Computed values

We ran PET-MAD, by classical dynamics on ZnSiO3 (space group Cmme) (element: Zn, temperature: 1200, vacancies: 2) and found that its log σ_ion (or upper bound) for Zn from uMLIP MD at T = 1200 K and 2% Zn-site vacancy concentration is -1.78 S/cm and its Arrhenius barrier E_act for Zn diffusion at a vacancy fraction of 2% on Zn sites, by MD with a universal ML force field is 0.39 eV.

We ran DFT-PBE on TiFeRu2 (space group Fm-3m) and found that its calculated density is 9.12 g/cm3, its E_hull (compound itself excluded from the hull) is 110 meV atom⁻¹, its cohesive energy is 6.19 eV/atom and its DOS(EF) is 0.94 per eV per atom.

We ran DFT-PBE on cubic CsPbF3 and found that its calculated density is 5.58 g/cm3, its E_hull (compound itself excluded from the hull) is 5 meV atom⁻¹ and its cohesive energy is 3.94 eV/atom. As measured, it has a density of 6 g/cm³.

When PrCo2Ge2 (space group I4/mmm) (non-spin-polarized) is calculated with DFT-PBE, the incompressibility is 117 GPa.

We ran r²SCAN+rVV10 on NaAgIn2Te4 (space group I-4) and found that its mean sound velocity (Debye average) is 1.39 km/s, its maximum sound velocity over all directions is 3.06 km/s, its min. single-crystal sound speed (all directions) is 0.98 km/s, its longitudinal acoustic impedance of the polycrystalline aggregate is 15.0 MRayl and its Cahill–Watson–Pohl κL,min at T = 300 K is 0.27 W/(m·K).

When Na4Sn3S8 (space group C2/c) is calculated with DFT-r2SCAN, the calculated density is 3.19 g/cm3, the E_hull (compound itself excluded from the hull) is 28 meV atom⁻¹ and the cohesive energy is 3.41 eV/atom. Experiment gives it a density of 3.23 g/cm³ (monoclinic).

When LiCaSb (space group F-43m) is calculated with DFT-HSE06, the calculated band gap Eg is 1.27 eV.

We ran DFT-PBE on LiVO3 (space group C2/c) and found that its volume per atom is 12.3 Å^3/atom.

We ran GLLB-SC on Ca3Ta2O8 (space group P1) and found that its calculated difference between the direct and fundamental band gaps (GLLB-SC) is 0.00 eV.

We ran r²SCAN+rVV10 on Li3Ac3P4 (space group R-3m) and found that its calculated density is 5.74 g/cm3, its E_hull (compound itself excluded from the hull) is 5 meV atom⁻¹ and its cohesive energy is 4.42 eV/atom.

When LiAgFe2Te4 (space group P222) is calculated with r²SCAN+rVV10, the heat of formation is -0.21 eV/atom.

When LiBaP7 (space group R3m) is calculated with DFT-r2SCAN, the calculated density is 2.44 g/cm3, the E_hull (compound itself excluded from the hull) is 112 meV atom⁻¹ and the cohesive energy is 3.48 eV/atom.

When YRhSn (space group P-62m) is calculated with DFT-r2SCAN, the calculated density is 8.21 g/cm3, the E_hull (compound itself excluded from the hull) is -52 meV atom⁻¹, the cohesive energy is 5.23 eV/atom and the DOS(EF) is 0.59 per eV per atom.

We ran DFT-r2SCAN on hexagonal BaTiO3 (space group P63/mmc) and found that its high-frequency dielectric constant ε∞ (r2SCAN) is 5.45. In the lab, BaTiO3 (P4mm) shows an electronic permittivity of 5.76 (square of refractive index).

We ran r²SCAN+rVV10 on BaAg2CdSb2 (space group P21/m) and found that its heat of formation is -0.49 eV/atom.

When Mo4CrGeB2 (space group I4/mcm) (non-spin-polarized) is calculated with DFT-r2SCAN, the volume per atom is 12.3 Å^3/atom.

We ran DFT-r2SCAN on Zr3O (space group P-31m) and found that its total magnetic moment per atom is 0.00 μ_B/atom.

When La6CoSi3 (space group Immm) is calculated with DFT-r2SCAN, the calculated density is 5.87 g/cm3, the E_hull (compound itself excluded from the hull) is 53 meV atom⁻¹, the cohesive energy is 4.73 eV/atom and the DOS(EF) is 0.60 per eV per atom.

When CsAs4O6Cl (space group R3m) is calculated with r²SCAN+rVV10, the volume per atom is 20.3 Å^3/atom.

We ran r²SCAN+U on TlNiF6 (space group P-1) and found that its heat of formation is -1.91 eV/atom.

We ran DFT-r2SCAN on TlCu3Te2 (space group C2/m) and found that its heat of formation is -0.14 eV/atom. As measured, TlCu3Te2 (phase not stated) has a formation enthalpy of -0.199 eV/atom (298 K, EMF).

When PbCuO(OH)5 (space group P1) is calculated with r²SCAN+rVV10, the heat of formation is -0.91 eV/atom.

When LaSn (space group I41/amd) is calculated with DFT-PBE, the volume per atom is 32.4 Å^3/atom.

We ran HSE06+D3 on Sn2OF2 (space group Amm2) and found that its heat of formation is -1.79 eV/atom.

When BaCu2O4 (space group Fmmm) is calculated with DFT-r2SCAN, the calculated density is 4.98 g/cm3, the E_hull (compound itself excluded from the hull) is 5 meV atom⁻¹ and the cohesive energy is 4.47 eV/atom.

We ran r²SCAN+U on Fe2O3 (space group Pbca) and found that its total magnetic moment per atom is 0.00 μ_B/atom. As measured, Fe2O3 (γ (spinel structure), Fd-3m) has a saturation moment per atom of 0.472 μB (1.3 to 4.2 K, ballistic magnetisation).

When Sr2Lu2O5 (space group Cmcm) is calculated with r²SCANh, the calculated smallest valence-to-conduction band separation at the same k-point is 4.71 eV, the calculated density is 7.54 g/cm3 and the E_hull (compound itself excluded from the hull) is 54 meV atom⁻¹.

When SbSeI (space group Pnma) is calculated with rev-vdW-DF2, the total magnetic moment per atom is 0.00 μ_B/atom.

When YPaBr8 (space group I-4) is calculated with r²SCAN+rVV10, the calculated band gap Eg is 1.33 eV.

We ran DFT-r2SCAN on AlRuReO6 (space group P42nm) and found that its heat of formation is -1.98 eV/atom.

When MgIn2S4 (space group P-3m1) is calculated with r²SCAN+rVV10, the calculated density is 3.83 g/cm3, the E_hull (compound itself excluded from the hull) is 37 meV atom⁻¹ and the cohesive energy is 3.79 eV/atom. Measurements on MgIn2S4 (spinel, Fd-3m) find a density of 4.132 g/cm³ (X-ray density).

When MoO3 (space group P4bm) (non-spin-polarized) is calculated with r²SCAN+U, the calculated density is 4.38 g/cm3. Measurements on MoO3 (orthorhombic, Pnma) find a density of 4.692 g/cm³.